Calculated properties

When AcGaF6 [R-3m] (at 4 GPa) is calculated with r²SCAN+SOC, the average volume per atom is 12.4 A^3/atom. When Mo1 O6 W1 [R3m] is calculated with HSE06 (remark: without LO-TO splitting), the top zone-centre optical mode is 1092 cm⁻¹. When MgHf3O4 [Pm-3m] is calculated with r2SCAN, the density of states within about 0.2 eV of the Fermi energy is 0.535 states/eV per atom. We ran TASK on I3 In1 Na2 [Immm] and found that its hole conductivity effective mass (directional harmonic mean) is 0.591 m0. When As1 In4 N1 P2 [Pm] is calculated with GFN1-xTB (tight binding), the ΘD (elastic) is 231.8 K. We ran SevenNet-0+D3(BJ) (machine-learned potential) on Al1 Li1 O8 S2 [C2/m] and found that its E_form is -1.97 eV/atom. When Br1 I1 Pb1 [P2_1/m] (-1% biaxial strain in the (100) plane) is calculated with rVV10, the min. optical phonon freq. at Γ (imag. as negative) is 18.25 cm⁻¹. We ran r²SCAN+rVV10 on C1 Si5 [P3m1] (-0.8% biaxial strain in the (0001) plane) and found that its average volume per atom is 16.5 A^3/atom. When Ba2CdBi2 [Cmc21] is calculated with PBE0, the average volume per atom is 40.1 A^3/atom. When F6 Li1 Rh1 Sr1 [P312] is calculated with r²SCAN-L, the average volume per atom is 13.8 A^3/atom. We ran HSE06 on Ge2 W1 Zr1 [P-6m2] (remark: doubtful) and found that its density of states within about 0.2 eV of the Fermi energy is 0.371 states/eV per atom. When Mg2 S3 Te1 Zn2 [Cm] is calculated with HSE06, the E_form is -1.10 eV/atom. We ran HSEsol on Ag3 Cu1 O2 [C2/m] (remark: doubtful: the cell and its end members may not have kept one structure) and found that its ΔH_mix relative to Cu2O (Cmcm) and Ag2O (Cmcm) is -36.19 meV atom⁻¹. We ran r2SCAN on As4 Hg1 In4 S1 [R3m] and found that its min. optical phonon freq. at Γ (imag. as negative) is 20.51 cm⁻¹. When Cd1 K2 O4 Pb1 [P2/m] is calculated with LDA (remark: without LO-TO splitting), the top zone-centre optical mode is 469 cm⁻¹. We ran WC on Te1 Zn1 [P6_422] (+0.75% uniaxial strain along [0001]) and found that its min. optical phonon freq. at Γ (imag. as negative) is 43.70 cm⁻¹.